{"compound": "monoclinic Au2 Ca2 Ga2 Mg3 Zn1", "space_group": "C2, #5", "method": "WC", "remark": "doubtful: it includes the strain energy of another functional's geometry", "energy of mixing from CaAuZn2Ga and CaAuMg2Ga in the I4mm structure [meV/atom]": -17.57}